[DFT (PBE)] Ti2PtAu in P4/mmm, (110) surface, 8.0 Å film: density of states within about 0.2 eV of the Fermi level = 1.135 states/eV per atom
[HSE06@PBE] o-HfO2(1 0 0) surface in #29, 10.5 Å thick: calculated smallest direct gap = 3.576 eV [expt.: bulk HfO2 (phase not stated): smallest direct gap = 5.9 eV]
[MACE-MPA-0 (machine-learned potential)] orthorhombic VCoSi (vanadium cobalt silicide) in #62, (1 0 0) surface plane, 11.8 Å thick: surface energy = 2.94 J/m²
[r2SCAN meta-GGA] orthorhombic Ge2Si in #31: lattice constant a = 3.952 Å, lattice constant b = 11.86 Å, lattice constant c = 5.577 Å
[r2SCAN meta-GGA] CSi3 in R-3m, P substituting for C, 1 in 8: density of states within about 0.4 eV of the Fermi level = 0.144 states/eV per atom
[DFT (PBEsol)] monoclinic Sc3InGa2N6 (scandium indium gallium nitride) in #8, Pb_In, 1 of 4 replaced: lattice constant a = 16.20 Å, lattice constant b = 3.158 Å, lattice constant c = 5.444 Å, mean distance from the doped site to its 6 nearest neighbours = 2.374 Å, change in volume per atom = 1.294 %
[DFT (PBE)] monoclinic SnMg2SiN4 in #7: mean electron mass = 0.26 electron masses
[TPSS] rhombohedral ordered Sc0.5Al0.5N in #166: calculated widest gap near the Fermi level = 0.804 eV, calculated gap between filled and empty levels = 0.804 eV
[DFT (PBEsol)] trigonal Zr2HfCN2(10-10) surface in #164, 8.4 Å thick: mean distance to the nearest neighbour = 2.137 Å, distance between the film's outermost nuclei = 7.109 Å, shortest distance between two atoms = 2.017 Å
[DFT (PBEsol)] hexagonal Cu-Ga-Bi compound Cu2GaBi in #187, Ge_Bi, 1 of 8 replaced (remark: doubtful): density of states within about 0.4 eV of the Fermi level = 0.296 states/eV per atom
[HSE06 hybrid DFT] triclinic Hf4TiSnS12 (hafnium titanium tin sulfide) in #2 (remark: doubtful: it includes the strain energy of another functional's geometry): energy of mixing from Hf2SnS6 and Hf2TiS6 in the C2/m structure = 10.96 meV/atom
[DFT (PBEsol)] PtPdGeSi in Pmn21, (100) surface, 5.4 Å film: surface energy = 1.51 J/m²
[DFT (PBEsol)] rhombohedral ordered In0.5Ga0.5P in #160, Zn_In (site 1 of 2), 1 of 8 replaced: lattice constant a = 3.965 Å, lattice constant c = 39.26 Å, mean distance from the doped site to its 4 nearest neighbours = 2.339 Å, change in volume per atom = -1.905 %
[DFT (PBE)] chalcopyrite GaAgS2, Mg_Ag, 1 of 8 replaced (remark: doubtful: it includes the strain energy of another functional's geometry): substitution energy = -0.90 eV
[optB88-vdW] orthorhombic TiNb2MoSi8 (titanium niobium molybdenum silicide) in #21: density of states within about 0.4 eV of the Fermi level = 0.365 states/eV per atom
[PET-OMat-S (machine-learned potential)] rhombohedral Si2CGe(11-20) surface in #160, 3.6 Å thick: surface energy = 0.81 J/m²
[r2SCAN meta-GGA] rhombohedral NiFeSb (nickel iron antimonide) in #160, Au_Ni, 1 of 8 replaced: substitution energy = 1.08 eV
[DFT (PBE)] hexagonal GaSe (gallium selenide) in #194, (10-10) surface plane, 13.0 Å thick: calculated band gap = 0.00 eV [expt.: bulk GaSe (phase not stated): band gap = 2.05 eV (298 K)]
[DFT (PBEsol)] hexagonal WN (tungsten nitride) in #186, (10-10) surface plane, 7.5 Å thick: mean distance to the nearest neighbour = 1.968 Å, distance between the film's outermost nuclei = 5.918 Å, shortest distance between two atoms = 1.914 Å
[B3LYP] tetragonal Al4PAs2Sb in #111, As_Sb⁰, calculated in a cell of 64 atoms: calculated widest gap near the Fermi level = 2.048 eV, calculated gap between filled and empty levels = 2.048 eV
[r2SCAN meta-GGA] monoclinic HfTiIr2Si4 (hafnium titanium iridium silicide) in #6, V_Hf⁰, calculated in a cell of 32 atoms: mean outward shift of the defect site's first shell of neighbours = -0.132 Å, largest shift of a host atom = 0.337 Å
[AM05] rhombohedral Pt-Cu-Al compound Pt3CuAl4 in #146 (remark: doubtful): density of states within about 0.4 eV of the Fermi level = 0.219 states/eV per atom
[r2SCAN meta-GGA] cubic Pd-Al compound PdAl2(3 1 1) surface in #225, 7.1 Å thick: surface energy = 1.67 J/m²
[DFT (PBE)] L10 PtPd: calculated band gap = 0.00 eV